[MACE-MPA-0 (machine-learned potential)] Mg6ZnS7 (magnesium zinc sulfide) (R-3m), +0.75% strain applied along the [0001] axis: strain energy Es = 0.384 meV per atom, uniaxial tensile stress (negative in compression) = 0.932 GPa
[PET-MAD-S 1.6+D3(BJ) (machine-learned potential)] BiSbSeTe2 (Cm), under uniaxial strain of -2.4% in the [100] direction, other dimensions fixed: strain energy Es = 2.133 meV per atom, uniaxial tensile stress (negative in compression) = -0.931 GPa